Computed values

Compound  Symmetry  System  Functional  Remark  Result
bare Ir(111) surface  -  C atom (bonded to 3 H and N; one of 8 alike) of intact adsorbed Ti(NMe2)4, coverage 0.98 per nm²  RPBE ΔSCF on r2SCAN+rVV10 geometries  its lab check passed, but had no case like this  C 1s binding energy (referenced to the Fermi level, calibrated to one measured line) 285.20 eV
zircon-type hafnium(IV) silicate  -  silicon vacancy (V_{Si}), charge -1, spin 1/2, about C1 symmetry, nucleus: O with 1 O at 1.31 Å and 2 Hf at 2.17 to 2.30 Å, 1.31 Å from the atom with the most spin  r2SCAN on HSE06 geometries  -  ¹⁷O quadrupole coupling constant -13.9 MHz; Voronoi atomic spin population ρ 0.266 electrons
P42/nmc-phase HfO2 whose cation sites are 6.25% Sc and whose O sites are 1.56% vacant, the vacancies compensating the dopant  -  clamped to the polar phase's (001) plane at -3% biaxial strain, in its own lowest orientation, one quasi-random Hf30Sc2O63 cell  r2SCAN  the same calculation in r2SCAN+rVV10 missed its lab check; the tetragonal cell is distorted, and is tetragonal only on average  ε_r^S (static, mean) 30.4; out-of-plane static permittivity at constant strain, with the four-fold axis perpendicular to the film 18.5; minimum principal value of the static relative permittivity tensor at fixed strain 18.5; middle principal static relative permittivity at fixed strain 32.5; greatest principal value of the static relative permittivity tensor at zero strain change 40.2
aqueous [Y(NH3)(OH)(H2O)6]²⁺ ion  -  dodecahedral, singlet  ωB97M-V/SMD//B3LYP-D4 with no outer waters  -  intrinsic atomic orbital (IAO) charge of the Y atom 1.42 e; intrinsic atomic orbital charge on the ammonia ligand 0.19 e; mean IAO charge of the aqua ligands 0.16 e; OH ligand charge (IAO) -0.59 e; most positive H atomic charge (IAO) 0.434 e
MoO2Cl2 adsorbed on hydroxylated wurtzite ZnO(10-10), with 3.0 terminal OH, 3.0 bridging OH and 3.0 H2O per nm²  -  coverage 0.75 per nm², intact  HSE06-D3//r2SCAN+rVV10  not checked against measurements; at best metastable, as a reacted form is lower in r2SCAN+rVV10; a bond of the surface opens  E_slab+ads − E_slab − E_ads,free -1.44 eV
CHCCHCHCO adsorbed on the Mo (110) facet  -  -  optB88-vdW//rev-vdW-DF2  the same calculation in rev-vdW-DF2 missed its lab check  energy of formation from CH4(g), H2O(g) and H2(g) 3.03 eV
amorphous In-Ga oxide (In:Ga = 1:1)  -  10 O atoms (those within 4 Å of the defect) at an O vacancy (charge +2; the missing O was bonded to 4 In; nearest metals In at 2.1 Å, In at 2.2 Å, In at 2.5 Å, In at 2.7 Å and Ga at 3.7 Å)  r2SCAN  not checked against measurements; a learned potential made the glass; without the cell's charged background, about 0.2 eV higher per unit of positive charge  average O 1s XPS binding-energy shift (initial-state approximation, referenced to the same atoms without the defect) -0.03 eV
the reaction SiBr2I* → SiBrI* + Br* on Si-terminated TaSi2(10-12)  -  -  harmonic transition-state theory on optB88-vdW//rev-vdW-DF2  the same calculation in rev-vdW-DF2 missed its lab check on barriers  log10 k_f(200 °C) in s⁻¹ 9.8; log10 k_f(300 °C) in s⁻¹ 10.3; log10 k_f(400 °C) in s⁻¹ 10.7; log10 of the reverse reaction rate per site in s⁻¹ at unit coverages and 300 °C 8.7
InGaZnO4 (amorphous, low density, 4.75 g/cm³)  -  In atom (bonded to 5 O at 2.08 to 2.18 Å), defect-free, quenched sample 5  HSE06 on r2SCAN geometries  such values missed their lab check, which had only other elements; a learned potential made the glass  ¹¹⁵In quadrupole coupling C_Q (eQV_zz/h) -221 MHz
amorphous indium-zinc oxide (1:2 In:Zn)  -  In atom (bonded to 5 O; 3.83 Å from the defect) at an O vacancy holding one H (charge +1; as H on metal; the missing O was bonded to 1 In and 2 Zn; nearest metals Zn at 1.9 Å, In at 2.0 Å, Zn at 2.0 Å, In at 3.2 Å and Zn at 3.3 Å)  HSE06 on r2SCAN geometries  such values missed their lab check, which had only other elements; a learned potential made the glass  ¹¹⁵In quadrupole coupling C_Q (eQV_zz/h) -204 MHz
the reaction CHNH* → CH* + NH* on Si-terminated NbSi2(10-12)  -  -  rev-vdW-DF2  not checked against measurements; the surface itself rearranges  Δ_rE for separately adsorbed species -1.17 eV
amorphous Si3N4 surface with 4.3 F atoms and 4.3 NH groups per nm²  -  reaction RuO4 → RuO3* + O* (with further changes of bonds, opening one of the surface's Si-N bonds), 1.16 nm² cell  r2SCAN+rVV10  an unconfirmed saddle; one patch of a glass that a learned potential made; the slab has a lower form  QTAIM charge of the reacting Si atom at the transition state 3.21 e; QTAIM charge of the reacting N atom at the transition state -1.77 e; QTAIM charge of the reacting Ru atom at the transition state 2.36 e; QTAIM charge of the reacting O atom at the transition state -1.05 e
low quartz (silicon(IV) oxide)  -  nitrogen replacing oxygen (N_{O}), charge 0, spin 1/2, about C1 symmetry, nucleus: O with 2 Si at 1.61 Å, 2.69 Å from the atom with the most spin, the higher in isotropic coupling's size of 2 such  DD-PBE0 on HSE06 geometries  -  a_iso(¹⁷O) -4.61 MHz; ¹⁷O dipolar hyperfine coupling T (A∥ = a_iso + 2T) -5.37 MHz; ¹⁷O quadrupole coupling constant -5.42 MHz; Voronoi atomic spin population ρ 0.027 electrons
nonpolar orthorhombic Pbcn polymorph of Hf0.5Zr0.5O2 at an Ti cation fraction of 25%  -  stress-free, one quasi-random Hf12Zr12Ti8O64 cell  r2SCAN  not checked against measurements  shortest lattice parameter of the pseudocubic cell 4.857 Å; pseudocubic lattice parameter b_pc, with a_pc ≤ b_pc ≤ c_pc 5.138 Å; longest cell edge in the pseudocubic setting 5.675 Å
amorphous In-Ga-Zn oxide (In:Ga:Zn = 3:1:2)  -  Zn atom (bonded to 4 O; to 5 O without the defect; 2.63 Å from the defect) at an O vacancy (charge +2; the missing O was bonded to 1 In, 1 Ga and 2 Zn; nearest metals Zn at 2.6 Å, Zn at 2.9 Å, Ga at 3.1 Å, In at 3.1 Å and In at 3.4 Å)  HSE06 on r2SCAN geometries  such values missed their lab check; a learned potential made the glass; includes a lasting rearrangement of the glass  C_Q(⁶⁷Zn) 15.6 MHz
C  P63/mmc  graphitic structure, in tension along [10-10], other stresses relaxed  r2SCAN+rVV10  -  true tensile stress σ at ε = 15% 102.8 GPa; true tensile stress σ at ε = 17.5% 105.8 GPa; true tensile stress σ at ε = 20% 106.9 GPa; true tensile stress σ at ε = 22.5% 105.4 GPa; true tensile stress σ at ε = 25% 97.9 GPa